Formula	Case	Method	Remark	Result
FE ZrO2(001) (Pca2_1) between Ni-terminated NiSi2(001) plates with no voltage across them	8 cation planes thick, fluorite-type NiSi2 strained to fit the film, abrupt single-domain model, polarization counted from cubic fluorite, at the interface that the polarization points toward	r2SCAN+rVV10	not checked against measurements; the electrode is strained by up to 5.8%	areal density of contacts from the film's O to the electrode's Ni 7.5 per nm²; shortest length of contacts from the film's O to the electrode's Ni 1.92 Å; mean length of contacts from the film's O to the electrode's Ni 1.92 Å; areal density of contacts from the film's Zr to the electrode's Ni 30.0 per nm²; shortest length of contacts from the film's Zr to the electrode's Ni 2.93 Å; mean length of contacts from the film's Zr to the electrode's Ni 3.16 Å
LaNiO3/t-PbZr0.5Ti0.5O3 (P4mm)/LaNiO3 (001) junction with NiO2-terminated electrodes at zero bias (short circuit)	17 cation planes thick, ending in PbO, ordered alloy, cubic perovskite LaNiO3 strained to fit the film, abrupt single-domain model, at the interface that the polarization points toward	r2SCAN+rVV10	not checked against measurements; the electrode is strained by up to 5.1%	areal density of contacts from the film's O to the electrode's Ni 6.3 per nm²; shortest length of contacts from the film's O to the electrode's Ni 1.88 Å; mean length of contacts from the film's O to the electrode's Ni 1.93 Å; areal density of contacts from the film's Pb to the electrode's Ni 25.2 per nm²; shortest length of contacts from the film's Pb to the electrode's Ni 3.21 Å; mean length of contacts from the film's Pb to the electrode's Ni 3.22 Å
a shorted capacitor of tetragonal (P4mm) BaTiO3 (001) between NiO2-ended LaNiO3(001) electrodes	17 cation planes thick, ending in BaO, cubic perovskite LaNiO3 strained to fit the film, abrupt single-domain model, at the interface that the polarization points toward	r2SCAN+rVV10	not checked against measurements	areal density of contacts from the film's O to the electrode's Ni 6.4 per nm²; shortest length of contacts from the film's O to the electrode's Ni 1.93 Å; mean length of contacts from the film's O to the electrode's Ni 1.93 Å; areal density of contacts from the film's Ba to the electrode's O 25.4 per nm²; shortest length of contacts from the film's Ba to the electrode's O 2.80 Å; mean length of contacts from the film's Ba to the electrode's O 2.80 Å
a shorted capacitor of polar (Pca21) ZrO2 (111) between Ni(111) electrodes	6 cation planes thick, fcc Ni strained to fit the film, abrupt single-domain model, polarization counted from cubic fluorite, at the interface that the polarization points toward	r2SCAN+rVV10	not checked against measurements	areal density of contacts from the film's O to the electrode's Ni 10.9 per nm²; shortest length of contacts from the film's O to the electrode's Ni 1.97 Å; mean length of contacts from the film's O to the electrode's Ni 2.03 Å; areal density of contacts from the film's Zr to the electrode's Ni 32.8 per nm²; shortest length of contacts from the film's Zr to the electrode's Ni 2.75 Å; mean length of contacts from the film's Zr to the electrode's Ni 3.09 Å